Computed values

- ScInO3 (R-3, No. 148), electron transport: HSE06 + spin-orbit coupling thermopower at 900 K for a doping level of 1e+18 cm⁻³ -534 uV/K, thermopower at 900 K for a doping level of 1e+19 cm⁻³ -338 uV/K, thermopower at 900 K for a doping level of 1e+20 cm⁻³ -156 uV/K
- AgNbO3 (Cmcm, No. 63), hole carriers: HSE06 + spin-orbit coupling thermopower at 900 K for a doping level of 1e+18 cm⁻³ 874 uV/K, thermopower at 900 K for a doping level of 1e+19 cm⁻³ 675 uV/K, thermopower at 900 K for a doping level of 1e+20 cm⁻³ 477 uV/K, thermopower at 900 K for a doping level of 1e+21 cm⁻³ 283 uV/K
- InSnSbSe (R3m), electrons: r2SCAN + spin-orbit coupling (remark: The undoped crystal's own electrons and holes change the coefficient by 10 μV/K or more up to 10²⁰ per cm³ at 300 K, up to 10²⁰ at 600 K and up to 10²⁰ at 900 K, and the second set's often at heavier doping and lower temperature too. Those values, of which some even have their sign reversed, hang on the overlap, and on giving electrons and holes the same relaxation time. r2SCAN can close a real gap. HSE06 gives these bands no gap) thermopower at 900 K for a doping level of 1e+18 cm⁻³ 23 uV/K, thermopower at 900 K for a doping level of 1e+19 cm⁻³ 20 uV/K, thermopower at 900 K for a doping level of 1e+20 cm⁻³ -14 uV/K
- Cs7Au5O2 (Immm, No. 71), hole carriers: HSE06 + spin-orbit coupling thermopower at 900 K for a doping level of 1e+18 cm⁻³ 694 uV/K, thermopower at 900 K for a doping level of 1e+19 cm⁻³ 495 uV/K, thermopower at 900 K for a doping level of 1e+20 cm⁻³ 296 uV/K, thermopower at 900 K for a doping level of 1e+21 cm⁻³ 89 uV/K
- Ag2BeSnSe4 (I-42m, No. 121), hole carriers: r2SCAN + spin-orbit coupling (remark: The undoped crystal's own electrons and holes change the coefficient by 10 μV/K or more up to 10¹⁸ per cm³ at 300 K, up to 10¹⁹ at 600 K and up to 10²⁰ at 900 K, and the second set's often at heavier doping and lower temperature too. Those values, of which some even have their sign reversed, hang on the gap, and on giving electrons and holes the same relaxation time. r2SCAN usually makes a gap too narrow. HSE06 gives these bands a gap of 0.64 eV) thermopower at 900 K for a doping level of 1e+18 cm⁻³ -94 uV/K, thermopower at 900 K for a doping level of 1e+19 cm⁻³ -45 uV/K, thermopower at 900 K for a doping level of 1e+20 cm⁻³ 246 uV/K, thermopower at 900 K for a doping level of 1e+21 cm⁻³ 156 uV/K
- Rh2WO6 (P42/mnm, No. 136), hole carriers: HSE06 + spin-orbit coupling thermopower at 900 K for a doping level of 1e+18 cm⁻³ 620 uV/K, thermopower at 900 K for a doping level of 1e+19 cm⁻³ 622 uV/K, thermopower at 900 K for a doping level of 1e+20 cm⁻³ 426 uV/K, thermopower at 900 K for a doping level of 1e+21 cm⁻³ 228 uV/K
- NaTmS2 (R-3m, No. 166), electron transport: HSE06 thermopower at 900 K for a doping level of 1e+18 cm⁻³ -675 uV/K, thermopower at 900 K for a doping level of 1e+19 cm⁻³ -477 uV/K, thermopower at 900 K for a doping level of 1e+20 cm⁻³ -282 uV/K, thermopower at 900 K for a doping level of 1e+21 cm⁻³ -115 uV/K
- Ag2HgGeTe3S (Cm, No. 8), electron transport: HSE06 + spin-orbit coupling thermopower at 900 K for a doping level of 1e+18 cm⁻³ -399 uV/K, thermopower at 900 K for a doping level of 1e+19 cm⁻³ -316 uV/K, thermopower at 900 K for a doping level of 1e+20 cm⁻³ -172 uV/K
- Cd5ZnO6 (C2/m, No. 12), hole carriers: r2SCAN + spin-orbit coupling (remark: The undoped crystal's own electrons and holes change the coefficient by 10 μV/K or more up to 10¹⁹ per cm³ at 300 K, up to 10²⁰ at 600 K and up to 10²⁰ at 900 K, and the second set's often at heavier doping and lower temperature too. Those values, of which some even have their sign reversed, hang on the gap, and on giving electrons and holes the same relaxation time. r2SCAN usually makes a gap too narrow. HSE06 gives these bands a gap of 1.02 eV) thermopower at 900 K for a doping level of 1e+18 cm⁻³ -58 uV/K, thermopower at 900 K for a doping level of 1e+19 cm⁻³ -40 uV/K, thermopower at 900 K for a doping level of 1e+20 cm⁻³ 177 uV/K, thermopower at 900 K for a doping level of 1e+21 cm⁻³ 265 uV/K
- NbCl4 (C2/m, No. 12), hole carriers: r2SCAN + spin-orbit coupling (remark: The undoped crystal's own electrons and holes change the coefficient by 10 μV/K or more up to 10¹⁹ per cm³ at 900 K, and the second set's often at heavier doping and lower temperature too. Those values, of which some even have their sign reversed, hang on the gap, and on giving electrons and holes the same relaxation time. r2SCAN usually makes a gap too narrow. HSE06 gives these bands a gap of 2.02 eV; The holes are so heavy that they may hop rather than move in bands, which the calculation assumes) thermopower at 900 K for a doping level of 1e+18 cm⁻³ -654 uV/K, thermopower at 900 K for a doping level of 1e+19 cm⁻³ 337 uV/K, thermopower at 900 K for a doping level of 1e+20 cm⁻³ 379 uV/K, thermopower at 900 K for a doping level of 1e+21 cm⁻³ 174 uV/K
- MgSnTeO6 (P321, No. 150), electron transport: HSE06 + spin-orbit coupling thermopower at 900 K for a doping level of 1e+18 cm⁻³ -498 uV/K, thermopower at 900 K for a doping level of 1e+19 cm⁻³ -303 uV/K, thermopower at 900 K for a doping level of 1e+20 cm⁻³ -129 uV/K
- TiRuGe (Ima2, No. 46), hole carriers: r2SCAN + spin-orbit coupling (remark: The undoped crystal's own electrons and holes change the coefficient by 10 μV/K or more up to 10²¹ per cm³ at 300 K, up to 10²¹ at 600 K and up to 10²¹ at 900 K, and the second set's often at heavier doping and lower temperature too. Those values, of which some even have their sign reversed, hang on the overlap, and on giving electrons and holes the same relaxation time. HSE06 gives these bands no gap) thermopower at 900 K for a doping level of 1e+18 cm⁻³ -9 uV/K, thermopower at 900 K for a doping level of 1e+19 cm⁻³ -9 uV/K, thermopower at 900 K for a doping level of 1e+20 cm⁻³ -8 uV/K, thermopower at 900 K for a doping level of 1e+21 cm⁻³ -8 uV/K
- Pt5PbSi (P4/mmm), electrons: r2SCAN + spin-orbit coupling (remark: The undoped crystal's own electrons and holes change the coefficient by 10 μV/K or more up to 10²¹ per cm³ at 300 K, up to 10²¹ at 600 K and up to 10²¹ at 900 K, and the second set's often at heavier doping and lower temperature too. Those values hang on the overlap, and on giving electrons and holes the same relaxation time. HSE06 gives these bands no gap) thermopower at 900 K for a doping level of 1e+18 cm⁻³ -10 uV/K, thermopower at 900 K for a doping level of 1e+19 cm⁻³ -10 uV/K, thermopower at 900 K for a doping level of 1e+20 cm⁻³ -11 uV/K, thermopower at 900 K for a doping level of 1e+21 cm⁻³ -19 uV/K
- Ag3SbO4 (P4122), holes: HSE06 + spin-orbit coupling thermopower at 900 K for a doping level of 1e+18 cm⁻³ 300 uV/K, thermopower at 900 K for a doping level of 1e+19 cm⁻³ 562 uV/K, thermopower at 900 K for a doping level of 1e+20 cm⁻³ 371 uV/K, thermopower at 900 K for a doping level of 1e+21 cm⁻³ 175 uV/K
- AgTaWO6 (R3), electrons: HSE06 + spin-orbit coupling thermopower at 900 K for a doping level of 1e+18 cm⁻³ -774 uV/K, thermopower at 900 K for a doping level of 1e+19 cm⁻³ -576 uV/K, thermopower at 900 K for a doping level of 1e+20 cm⁻³ -378 uV/K, thermopower at 900 K for a doping level of 1e+21 cm⁻³ -185 uV/K
- ScVO4 (Cmcm, No. 63), electron transport: HSE06 + spin-orbit coupling thermopower at 900 K for a doping level of 1e+18 cm⁻³ -691 uV/K, thermopower at 900 K for a doping level of 1e+19 cm⁻³ -493 uV/K, thermopower at 900 K for a doping level of 1e+20 cm⁻³ -300 uV/K, thermopower at 900 K for a doping level of 1e+21 cm⁻³ -138 uV/K
- PbNb3S6 (P63/mcm, No. 193), electron transport: r2SCAN + spin-orbit coupling (remark: The undoped crystal's own electrons and holes change the coefficient by 10 μV/K or more up to 10²¹ per cm³ at 300 K, up to 10²¹ at 600 K and up to 10²¹ at 900 K, and the second set's often at heavier doping and lower temperature too. Those values, of which some even have their sign reversed, hang on the overlap, and on giving electrons and holes the same relaxation time. r2SCAN can close a real gap. HSE06 gives these bands no gap) thermopower at 900 K for a doping level of 1e+18 cm⁻³ 41 uV/K, thermopower at 900 K for a doping level of 1e+19 cm⁻³ 41 uV/K, thermopower at 900 K for a doping level of 1e+20 cm⁻³ 42 uV/K, thermopower at 900 K for a doping level of 1e+21 cm⁻³ 52 uV/K
- CuBSe2 (C2/m, No. 12), electron transport: r2SCAN + spin-orbit coupling (remark: The undoped crystal's own electrons and holes change the coefficient by 10 μV/K or more up to 10²¹ per cm³ at 300 K, up to 10²¹ at 600 K and up to 10²¹ at 900 K, and the second set's often at heavier doping and lower temperature too. Those values, of which some even have their sign reversed, hang on the overlap, and on giving electrons and holes the same relaxation time. r2SCAN can close a real gap) thermopower at 900 K for a doping level of 1e+18 cm⁻³ 13 uV/K, thermopower at 900 K for a doping level of 1e+19 cm⁻³ 13 uV/K, thermopower at 900 K for a doping level of 1e+20 cm⁻³ 11 uV/K, thermopower at 900 K for a doping level of 1e+21 cm⁻³ -11 uV/K
- MgCuAs (P4/nmm), electrons: HSE06 + spin-orbit coupling thermopower at 900 K for a doping level of 1e+18 cm⁻³ 68 uV/K, thermopower at 900 K for a doping level of 1e+19 cm⁻³ 14 uV/K, thermopower at 900 K for a doping level of 1e+20 cm⁻³ -174 uV/K, thermopower at 900 K for a doping level of 1e+21 cm⁻³ -82 uV/K
- AuBr (P42/ncm), holes: HSE06 + spin-orbit coupling thermopower at 900 K for a doping level of 1e+18 cm⁻³ 734 uV/K, thermopower at 900 K for a doping level of 1e+19 cm⁻³ 535 uV/K, thermopower at 900 K for a doping level of 1e+20 cm⁻³ 337 uV/K, thermopower at 900 K for a doping level of 1e+21 cm⁻³ 145 uV/K
- KNaO (P4/nmm, No. 129), electron transport: HSE06 + spin-orbit coupling thermopower at 900 K for a doping level of 1e+18 cm⁻³ -513 uV/K, thermopower at 900 K for a doping level of 1e+19 cm⁻³ -317 uV/K, thermopower at 900 K for a doping level of 1e+20 cm⁻³ -139 uV/K
- M-YTaO4 (C2/c), holes: HSE06 + spin-orbit coupling thermopower at 900 K for a doping level of 1e+18 cm⁻³ 790 uV/K, thermopower at 900 K for a doping level of 1e+19 cm⁻³ 592 uV/K, thermopower at 900 K for a doping level of 1e+20 cm⁻³ 395 uV/K, thermopower at 900 K for a doping level of 1e+21 cm⁻³ 209 uV/K
- CaBi2O4 (C2/c, No. 15), hole carriers: r2SCAN + spin-orbit coupling (remark: The holes are so heavy that they may hop rather than move in bands, which the calculation assumes) thermopower at 900 K for a doping level of 1e+18 cm⁻³ 788 uV/K, thermopower at 900 K for a doping level of 1e+19 cm⁻³ 590 uV/K, thermopower at 900 K for a doping level of 1e+20 cm⁻³ 391 uV/K, thermopower at 900 K for a doping level of 1e+21 cm⁻³ 194 uV/K
- RbNaS (P4/nmm, No. 129), electron transport: HSE06 + spin-orbit coupling thermopower at 900 K for a doping level of 1e+18 cm⁻³ -481 uV/K, thermopower at 900 K for a doping level of 1e+19 cm⁻³ -286 uV/K, thermopower at 900 K for a doping level of 1e+20 cm⁻³ -116 uV/K